Simulation summary

Crystal, Space group, Method, Formation energy [eV/atom], experimental value
barium aluminate (BaAl2O4), P-31m, r2SCANh, -3.34, BaAl2O4 (P63): formation enthalpy = -557.88 kcal/mol (298 K)
Pt2SbP7F24, R3m, HSE06+D3, -2.35, -
Ca5IrIn2, I4/mcm, r2SCAN meta-GGA, -0.43, -
Ba4PdPt3Si4, R3, DFT (PBEsol), -0.93, -
Hf3Al3N, Fd-3m, r2SCAN meta-GGA, -0.87, -
CuAu-I-type GaSb0.5As0.5, -, r2SCAN+rVV10, -0.28, -
Ga15BiAs16, I-43m, r2SCAN meta-GGA, -0.38, -
ZrCu, P4/nmm, r2SCAN meta-GGA, -0.12, -
LaNb4C4, I4/m, r2SCAN meta-GGA, -0.59, -
PdPt3Sn4S4, Pca21, r2SCAN+rVV10, -0.65, -
Ti3Pt2N2, R-3m, r2SCAN meta-GGA, -1.41, -
LaNiN3, C2/m, r2SCAN meta-GGA, -0.59, -
Ba7AgAl17Se32, P1, r2SCAN meta-GGA, -1.41, -
Hf3Pb2C2, C2/m, r2SCAN meta-GGA, -0.69, -
Hf15NbGe16, Cm, r2SCAN meta-GGA, -0.66, -
CsSc5Hf2Te12, P-3, r2SCAN+rVV10, -1.30, -